Computed values

NbSi2 (space group P6_222), gallium diffusion via vacancies, on the Si sublattice, in a pair with one Si vacancy | RPBE on r2SCAN geometries (remark: the same calculation in r2SCAN missed its lab check) | Q at fixed vacancy concentration 0.69 eV